According to GGA-PBEsol, Ca$_{2}$Fe$_{2}$Ge$_{2}$N in C2/m, #12 has an enthalpy of formation of -0.67 eV/atom. According to HSE06, the (0 0 1) BiF$_{2}$Cl surface in Cmcm, #63 (7.2 Å thick) has a calculated lowest direct band-gap energy E$_{dir}$ of 4.727 eV. At the M05 level, a selenium substitutional on tellurium in ScAgTe$_{2}$ in P$\bar{3}$m1, #164 (Se doping level: 12.5%) shows a calculated widest gap in the density of states around E$_{F}$ of 1.625 eV and a calculated energy of the lowest unoccupied state relative to the highest occupied state of 1.625 eV. At the HSE06 level, the (100) surface of Al2PAs in Pmn21 (3.9 Å film) shows a calculated electronic band gap of 2.88 eV.